Q: What does DFT (PBEsol) give for NbNi₉Al₂ [P4/mmm] (+1.5% strain applied along the [100] axis)?
A: The energy relative to the unstrained cell is 1.320 meV/atom and the uniaxial stress, positive in tension is 2.744 GPa.

Q: What does DFT (PBE) give for a freestanding sheet of WS₂ (biaxial strain ε∥ = -0.8%)?
A: The computed band gap is 1.93 eV.

Task: estimate the revPBE result for Nb2CN [Imm2] (remark: doubtful: it includes the strain energy of another functional's geometry).
Answer: formation energy -0.84 eV per atom

Task: estimate the PET-OMAD-S (machine-learned potential) result for ordered Zr₀.₁₂₅Ti₀.₈₇₅Si [Amm2].
Answer: lowest optical phonon at the zone centre (negative if imaginary) -47.02 cm⁻¹

Task: estimate the mBJ result for Au₂O₃ [Fdd2].
Answer: computed smallest direct gap 2.114 eV

Q: What does DFT (PBEsol) give for HfNb₂CN₂ [P3̄m1] (remark: doubtful: it includes the strain energy of another functional's geometry)?
A: The formation energy is -1.43 eV per atom.

Task: estimate the DFT (PBEsol) result for RbWO₃ [Pm3̄m].
Answer: density 8.457 g/cm³, mean distance to the nearest neighbour 2.146 Å, lattice constant a 3.964 Å and mean distance from the Rb site to its 12 nearest neighbours 2.803 Å

Q: What does rigid-ion Morse (force field) give for ordered Ge₀.₂₅Si₀.₇₅O₂ [Cmmm]?
A: The volume is 8.6 Å³ per atom.